First-principles data

With PBEsol on HSE06 geometries, we obtain for the Ba-Nb pair (BaHf–NbHf) in m-HfO2 (charge -2, spin 1/2, about C1 symmetry, nucleus: O with 3 Hf at 2.02 to 2.38 Å, 1 O at 2.32 Å and 1 Nb at 2.38 Å, 2.38 Å from the atom with the most spin) a ¹⁷O Fermi contact term of -0.13 MHz, an anisotropic ¹⁷O hyperfine coupling constant b (A∥ = a + 2b) of -2.51 MHz, a quadrupolar coupling constant χ of oxygen-17 of 1.56 MHz and a N↑ − N↓ in the atom's Voronoi cell of 0.027 electrons.